{"formula": "ZrAsO4", "sg": "Cm", "xc": "r2SCAN", "elastic modulus c11 [GPa]": 131, "elastic modulus c12 [GPa]": 40.6, "elastic modulus c13 [GPa]": 33.6, "elastic modulus c22 [GPa]": 229, "elastic modulus c23 [GPa]": 40.5, "elastic modulus c33 [GPa]": 116}
{"formula": "Ca2LaSbO6", "sg": "Pc", "xc": "r2SCAN", "elastic modulus c44 [GPa]": 72.9, "elastic modulus c55 [GPa]": 61.1, "elastic modulus c66 [GPa]": 71.2, "elastic modulus c15 [GPa]": -0.6, "elastic modulus c25 [GPa]": -15.3, "elastic modulus c35 [GPa]": 16.3}
{"formula": "LaSnSbO6", "sg": "P312", "xc": "r2SCAN", "elastic modulus c11 [GPa]": 261, "elastic modulus c12 [GPa]": 130, "elastic modulus c13 [GPa]": 94.0, "elastic modulus c33 [GPa]": 162, "elastic modulus c44 [GPa]": 59.4, "elastic modulus c15 [GPa]": 21.3}
{"formula": "Mn3SiS2F6", "sg": "C2", "xc": "r2SCAN+U and HSE06", "elastic modulus c46 [GPa]": 3.5}
{"formula": "Ag2GeTe2Se", "sg": "Cmc21", "xc": "r2SCAN+rVV10 and r2SCAN", "elastic modulus c11 [GPa]": 63.9, "elastic modulus c12 [GPa]": 42.1, "elastic modulus c13 [GPa]": 36.8, "elastic modulus c22 [GPa]": 68.0, "elastic modulus c23 [GPa]": 34.8, "elastic modulus c33 [GPa]": 75.7}
{"formula": "SrB2Se6", "sg": "Cmc21", "xc": "r2SCAN+rVV10 and r2SCAN", "elastic modulus c11 [GPa]": 41.4, "elastic modulus c12 [GPa]": 34.5, "elastic modulus c13 [GPa]": 16.9, "elastic modulus c22 [GPa]": 57.0, "elastic modulus c23 [GPa]": 15.5, "elastic modulus c33 [GPa]": 33.0}
{"formula": "GaAl2VO6", "sg": "R3", "xc": "r2SCAN+U and HSE06", "elastic modulus c11 [GPa]": 427, "elastic modulus c12 [GPa]": 191, "elastic modulus c13 [GPa]": 133, "elastic modulus c33 [GPa]": 395, "elastic modulus c44 [GPa]": 106, "elastic modulus c14 [GPa]": 15.0}
{"formula": "BeCdGe2P4", "sg": "I-4", "xc": "r2SCAN", "elastic modulus c16 [GPa]": 0.7}